Simulation summary

Calculations on the reaction Ir(CH2CHCHCH2)(Cp)* + O* → Ir(CH2CHCHCH2)* + cyclo[CH(O)CHCHCHCH]* on Ir(111) precovered with 7.4 O per nm² (1.61 nm² cell) with harmonic transition-state theory on optB88-vdW//rev-vdW-DF2 (remark: the same calculation in rev-vdW-DF2 missed its lab check on clean surfaces' barriers; the barrier may be too high, as the path starts above the reactants' lowest state; the path may rise further; only an estimate, as no saddle converged; may be too fast, as any rise to the separated fragments isn't counted) yield a log10(kf/s⁻¹) at 200 °C, per site at unit coverages of -12.1, a log10(kf/s⁻¹) at 300 °C, per site at unit coverages of -7.8 and a log10(kf/s⁻¹) at 400 °C, per site at unit coverages of -4.8.
With harmonic transition-state theory on r²SCAN+rVV10//rev-vdW-DF2, we obtain for dissociation of adsorbed Al(CH3CH(CH2)CH3)(CH3O) into adsorbed Al(CH3O) and adsorbed CH3CH(CH2)CH3 on Al-terminated D023-ZrAl3(110) (remark: the same calculation in rev-vdW-DF2 missed its lab check on barriers) a log10 of the rate constant of the forward reaction in s⁻¹ at 200 °C of 3.3, a log10 of the rate constant of the forward reaction in s⁻¹ at 300 °C of 5.0, a log10 of the rate constant of the forward reaction in s⁻¹ at 400 °C of 6.2 and a log10 of the reverse rate coefficient in s⁻¹ per surface site at 300 °C, for unit coverages of the reacting species of 11.5.